compound & case & theory & remark & activation barrier for moving 10 Å from the ground-state site [eV] \\
\hline
added Mo atom in borophosphosilicate glass, 3 B + 2 P per 14 Si & charge state 0, averaged over cells & HSE06 on r2SCAN geometries & not checked against measurements; the glass is a bond-switching model; a lower path may be missing; an electronic state is unsure & 4.16 \\
Ir_i in amorphous MgAl₂O₄ & charge state +1, averaged over cells & r2SCAN & not checked against measurements; a learned potential made the glass; a lower path may be missing & 2.78 \\
Ca_i in Si-rich a-SiN:H with 13 at.% H & charge state 0, averaged over cells & r2SCAN & not checked against measurements; the glass is a bond-switching model; charge or spin leaves the guest in some cells; a lower path may be missing & 2.44 \\
Rh_i in amorphous Ge₂As₃Se₅ & charge state 0, averaged over cells & HSE06 on r2SCAN geometries & not checked against measurements; a learned potential made the glass; charge or spin leaves the guest in some cells; the guest binds to a flaw of the glass in some cells; the glass settles at the lowest site, which raises the barrier & 1.62 \\
Al_i in amorphous GeS₂ & charge state 0, averaged over cells & PBEsol on r2SCAN geometries & not checked against measurements; a learned potential made the glass; charge or spin leaves the guest in some cells; the guest binds to a flaw of the glass in some cells; a lower path may be missing & 2.67 \\
amorphous SiO₂ with one OH group to six Si, containing one interstitial Ni atom & charge state 0, averaged over cells & r2SCAN & not checked against measurements; the glass is a bond-switching model; a lower path may be missing & 2.09 \\
one Ag interstitial in hydrogenated amorphous silicon carbide, a-SiC:H, at 42% H & charge state +1, averaged over cells & PBEsol on r2SCAN geometries & not checked against measurements; the glass is a bond-switching model & 0.92 \\
an extra Rh atom in amorphous As2Se3 & charge +1, mean over cells & r2SCAN & this method missed its lab check; a learned potential made the glass; the guest binds to a flaw of the glass in some cells; a lower path may be missing & 1.71 \\